With PBE, we obtain for Mg6BSi2 in P-62m a second-order elastic constant C33 of 97.08 GPa, a second-order elastic constant C44 of 37.94 GPa, a Poisson's ratio νH in the Hill approximation of 0.227, an isotropic aggregate VP of 7.319 km s⁻¹, a shear sound speed (polycrystalline) of 4.348 km s⁻¹ and a Debye temperature from elastic wave velocities of 548.7 K.

With PBEsol, we obtain for LiAuI2 in #160 a second-order elastic constant C33 of 28.28 GPa, a second-order elastic constant C44 of 4.55 GPa, a Poisson's ratio νH in the Hill approximation of 0.392, an isotropic aggregate VP of 2.347 km s⁻¹, a shear sound speed (polycrystalline) of 0.991 km s⁻¹ and a Debye temperature from elastic wave velocities of 104.6 K.